First-principles data

1. AuF6I (space group Fm-3m, No. 225): vdW-DF3-opt2 mean electron mass 0.55 m_e
2. Ge6Se8Sn (space group R-3, No. 148): rev-vdW-DF2 energy of formation -0.20 eV/atom
3. AlCdScSe2Te2 (space group C2, No. 5): PET-MAD-S 1.6 (machine-learned potential) energy of formation -0.97 eV/atom
4. As4BGaRb6 (space group C2, No. 5), on the lattice of Cs6GaBAs4: DFT-HSE06 calculated band gap 1.38 eV
5. AlAu2GaS4 (space group I222, No. 23): PET-MAD-S 1.6+D3(BJ) (machine-learned potential) energy of formation -0.74 eV/atom
6. Fe4IrTi (space group F-43m, No. 216), +1.2% uniaxial strain along [001]: rVV10 density of states within about 0.2 eV of the Fermi level 1.223 states/eV per atom, spin polarisation near the Fermi level -23.71 %, largest spin moment on one atom 1.851 μB, magnetocrystalline anisotropy (positive for an easy axis) -0.015 meV/atom, magnetocrystalline anisotropy per volume (positive for an easy axis) -0.192 MJ/m³, orbital moment of the most magnetic element 0.094 μB
7. YRu2Li3 (space group P6/mmm): WC density of states within about 0.2 eV of the Fermi level 0.892 states/eV per atom, largest spin moment on one atom 0.001 μB
8. C10H14MgN4O8 (space group P-1, No. 2), -1.5% biaxial strain in the (001) plane: CAM-B3LYP calculated smallest direct gap 8.071 eV
9. C4H9PO4Se (space group Pc, No. 7): optB88-vdW mean electron mass 2.72 m_e
10. AuGaTe2 (space group R-3m, No. 166): HISS calculated band gap 0.00 eV
11. Ag2GeMgTe4 (space group C2, No. 5): AM05 (remark: doubtful: it includes the strain energy of another functional's geometry) energy relative to the I-42m order -7.035 meV/atom
12. Ti2Sn2S7Se (space group P3m1), on the lattice of Hf2Sn2S7Se: r²SCAN+D3(BJ) mean distance to the nearest neighbour 2.536 Å, mean distance from the Ti site to its 6 nearest neighbours 2.482 Å